We ran PBEsol on C3SiTaV (space group P3m1, no. 156) and found that its D(E) averaged from about 0.2 eV below to about 0.2 eV above EF is 0.460 states/eV per atom.

We ran MACE-MPA-0 (machine-learned potential) on CoH6K2Zn (space group P-3m1, no. 164) and found that its formation enthalpy is -0.24 eV/atom.

When KRhSe2 (space group R-3m, no. 166) (-1% uniaxial strain along [0001]) is calculated with r²SCAN, the electron effective mass m* is 0.34 m0.

When Ba2AgLiTe2F2 (space group P-4m2) (+4.5% shear strain between [001] and [100]) is calculated with GW (G₀W₀@HSE06), the photon energy at which the absorption coefficient reaches 10 μm⁻¹ is 4.135 eV, the reflectance at 589 nm is 15.34 %, the optical constant n at 589 nm is 2.288, the extinction coefficient κ (λ = 589 nm) is 0.000, the optical constant n at 193 nm is 2.048 and the extinction coefficient κ (λ = 193 nm) is 2.117.